| Compound | Case | Functional | Remark | Solution energy per Ca from rock-salt (B1) CaO, precipitating monoclinic ZrO2 [eV per Ca] |
|---|---|---|---|---|
| free-standing (001) slab of monoclinic (P21/c) ZrO2 with 6 cation layers | 2×1 cell, bare, doped with 1 Ca for Zr and 1 O vacancy per 54 Å² cell, dopants in the outermost cation layer | one-shot HSE06 on r2SCAN+rVV10 orbitals and geometries | not checked against measurements | -0.539 |